DFT results

Mg4SnGeO8 (P3m1) was studied in MACE-MPA-0 (machine-learned potential), where its K0 equals 103 GPa.
Within MACE-MPA-0 (machine-learned potential), TiMnRhSn (F-43m) is found to have a volume per atom of 15.5 Å3/atom.
Within PET-OMAD-S (machine-learned potential), copper indium disulfide (R3m) is found to have a K0 of 67 GPa. Experimentally, CuInS2 (chalcopyrite, I-42d) has a bulk modulus of 71.1 GPa.
Within PBEsol, FeCuN (P4/nmm) (external pressure of 8 GPa) is found to have a minimum optical phonon frequency ω_min at the Γ point (imaginary modes negative) of 63.83 cm⁻¹.
Within r2SCAN, La2AuO2 (I4/mmm) (fixed Y2AuO2 cell) is found to have an electron-phonon resistivity at 300 K of 14.7 μΩ-cm.
Within r2SCAN, GaAl3Sb4 (P3m1) is found to have a volume per atom of 29.3 Å3/atom.
Within HSE06, Fe2Al3 (P-3m1) is found to have a volume per atom of 15.2 Å3/atom.
HfSn2S6 (R-3) was studied in HSE06+D3(BJ), where its K0 equals 42 GPa.
InGeTe2 (R-3m) (+0.5% axial strain in the [1-100] direction) was studied in LDA, where its average DOS within approximately ±0.2 eV of the Fermi level equals 0.407 states/eV per atom, its average Fermi velocity equals 7.690 10⁵ m/s, its strain energy per atom equals 0.116 meV atom⁻¹ and its uniaxial tensile stress (negative in compression) equals 0.258 GPa.
Within optB86b-vdW, Ti3Nb3Al2C4 (P-3m1) is found to have an average DOS within approximately ±0.4 eV of the Fermi level of 0.322 states/eV per atom.
K2CaCl4 (C2/m) was studied in HSE06, where its K0 equals 17 GPa.
CuZnAlSe3 (Cm) was studied in PBEsol, where its volume per atom equals 21.7 Å3/atom.
Within HSE12+SOC, IrPtAl2 (Cmme) is found to have a calculated VBM–CBM gap of 0.00 eV.
TiHfW2N4 (Pmm2) was studied in PBEsol (remark: without LO-TO splitting), where its highest-frequency Γ mode without LO–TO splitting equals 618 cm⁻¹.
Within evGW0@r²SCAN, B3As2Sb (I-4m2) is found to have a calculated VBM–CBM gap of 1.52 eV.
Within MACE-MPA-0 (machine-learned potential), MgMnNi4Au2N2 (I4/mmm) ((100)-plane biaxial strain: -3%) (remark: not the ground state) is found to have a strain energy per atom of 18.38 meV atom⁻¹ and an average of the two in-plane principal stresses (tension taken as positive) of -8.526 GPa.